DFT results

compound & system & theory & remark & result \\
\hline
amorphous InGaZnO_x (In/Ga/Zn molar ratio 10/1/1) & Ga atom (bonded to 4 O; to 5 O without the defect; 2.26 Å from the defect) at an O vacancy (charge +2; the missing O was bonded to 2 In and 1 Ga; nearest metals In at 2.0 Å, In at 2.2 Å, Ga at 2.3 Å, In at 3.6 Å and Zn at 3.8 Å) & r²SCAN & such values missed their lab check; a learned potential made the glass; includes a lasting rearrangement of the glass & gallium-71 quadrupolar coupling C_Q -13.0 MHz; quadrupole asymmetry parameter η 0.81 \\
amorphous In-Ga-Zn oxide (In:Ga:Zn = 1:1:2) & Ga atom (bonded to 4 O; 3.60 Å from the defect) at interstitial H (charge -1; as H on metal; nearest metals Zn at 1.7 Å, In at 1.9 Å, Ga at 2.9 Å, Zn at 3.4 Å and Zn at 3.5 Å) & r²SCAN & such values missed their lab check; a learned potential made the glass; usually not the lowest form at this charge; the sign means little, as η is near 1 & gallium-71 quadrupolar coupling C_Q 10.0 MHz; quadrupole asymmetry parameter η 0.98 \\
amorphous InGaZnO_x (In/Ga/Zn molar ratio 1/3/2) & Ga atom (bonded to 4 O at 1.83 to 1.92 Å), quenched, defect-free, sample ID 4 & r²SCAN & such values missed their lab check; a learned potential made the glass & gallium-71 quadrupolar coupling C_Q 21.8 MHz; quadrupole asymmetry parameter η 0.49 \\
low-density a-InGaZnO4 model with ρ = 5.53 g·cm⁻³ & Ga atom (bonded to 4 O; 3.94 Å from the defect) at an O vacancy holding one H (charge +1; as H on metal; the missing O was bonded to 1 Ga and 3 Zn; nearest metals Ga at 1.9 Å, Zn at 2.1 Å, Zn at 2.7 Å, Zn at 3.3 Å and Zn at 3.4 Å) & HSE06 on r2SCAN geometries & such values missed their lab check; a learned potential made the glass & gallium-71 quadrupolar coupling C_Q 18.4 MHz \\